Computed values

crystal  system  theory  remark  thermodynamic charge transition level ε(+1/0) referenced to the In₀.₅Ga₀.₅As valence band maximum [eV]
regular As-As bond with added 2 H near the interface of Al2O3 on As-terminated In0.5Ga0.5As(001)  1.2 Å inside the In₀.₅Ga₀.₅As from interface 1, where its top As-terminated (001) surface meets Al₂O₃  TASK  one site in one model; one charge is only metastable; the same calculation in HSE06 missed its lab check  -0.15